Calculated properties

At the optPBE-vdW level, monoclinic Pb$_{3}$Sc$_{4}$Ge$_{5}$ (Cm) shows an average DOS within approximately ±0.4 eV of the Fermi level of 0.538 states/eV per atom and an E$_{mix}$ (ref. ScGe$_{2}$ and ScPb$_{2}$, both Cmcm) of 96.24 meV per atom.
According to SG4, $\mathrm{Pb_{Ga}}$ (next to 12 Ga) in cubic Ga$_{7}$Hf (Fm$\bar{3}$m) (sublattice concentration 1/28) has an average DOS within approximately ±0.4 eV of the Fermi level of 0.469 states/eV per atom.
According to DFT-LDA, Mn substituting for Fe in ScCoFeSi2 (I-4m2) (1 in 5) has an average DOS within approximately ±0.4 eV of the Fermi level of 0.663 states/eV per atom, a spin polarization around the Fermi energy of -6.71 %, a total magnetization of the cell of 1.798 μB and a maximum site-projected spin moment of 1.792 μB.
At the HSE level, neutral $\mathrm{V_{Ir}}$ (6-fold site) in C14 Ir$_{2}$Mg (periodic cell with 36 atoms) shows an average DOS within approximately ±0.4 eV of the Fermi level of 0.516 states/eV per atom.